According to transition-state theory on HSE06-D3(BJ)//r2SCAN+rVV10, the reaction O-SiH2(NHtBu)* + NH2 → O-SiH(NHtBu)* + NH3 (hydrogen abstraction by a radical; following O-H* + SiH2(NHtBu)2 → O-SiH2(NHtBu)* + tBuNH2; the grafted Si is bonded to one O of the surface) on (101) surface of α-cristobalite SiO₂ with 4.9 Q³ silanols per nm² (periodic cell with a 1.63 nm² cross section) (remark: not checked against measurements; depends by tenths of an eV on whether the radical is hydrogen-bonded; depends on whether the radical takes a hydrogen bond) has a log_10 r for barrier crossing from the gas phase (r in s⁻¹ per unoccupied site, p = 1 Torr, T = 100 °C) of 4.1, a log_10 r for barrier crossing from the gas phase (r in s⁻¹ per unoccupied site, p = 1 Torr, T = 200 °C) of 4.1, a log_10 r for barrier crossing from the gas phase (r in s⁻¹ per unoccupied site, p = 1 Torr, T = 300 °C) of 4.0, a log_10 r for barrier crossing from the gas phase (r in s⁻¹ per unoccupied site, p = 1 Torr, T = 400 °C) of 4.0, a log10 surface reaction rate constant (s⁻¹, from the adsorbed state, 100 °C) of 8.2 and a log10 surface reaction rate constant (s⁻¹, from the adsorbed state, 200 °C) of 9.3.